{"compound": "RbKTeO4", "space_group": "No. 40", "method": "DFT (r2SCAN)", "electron effective mass for density of states calculations [m₀]": 0.64, "conduction band effective density of states Nc at 300 K [cm⁻³]": 1.3e+19, "spacing of the two lowest CBs [eV]": 0.88, "effective mass (holes) [m₀]": 8.7, "m*_DOS,h [m₀]": 12, "Nv at 300 K [cm⁻³]": 1e+21}